First-principles data

HSE06 gives PbTiAs<sub>2</sub>O<sub>8</sub> [No. 12] a mean distance between the lead site and the 6 closest atoms of 2.650 Å.
GFN1-xTB (tight binding) gives epsilon-Ti2N [P42/mnm] (-1.2% biaxial strain in the (110) plane) an energy difference ΔE with respect to the unstrained lattice of 1.989 meV/atom and an average in-plane normal stress (+ tensile, − compressive) of -2.306 GPa.